Ta4W3Ir (space group Pmmm) | r²SCAN+SOC | density of states within about 0.4 eV of the Fermi level 0.478 states/eV per atom
W2TiMoTe8 (space group P3m1), neutral W monovacancy (site 2 of 2), 36-site supercell | r²SCAN-L | density of states within about 0.4 eV of the Fermi level 0.516 states/eV per atom
La6GeSe5 (space group C2/m), S dopant on a Se site (site 3 of 3), 1 of 15 replaced | HSE12s | density of states within about 0.4 eV of the Fermi level 0.390 states/eV per atom
Cu2MnGaSe4 (space group I-42m), neutral Cu monovacancy, 32-site supercell | DFT-PBEsol | density of states within about 0.4 eV of the Fermi level 0.385 states/eV per atom | spin polarisation near the Fermi level 71.09 % | net spin moment of the cell 15 μB | largest spin moment on one atom 3.741 μB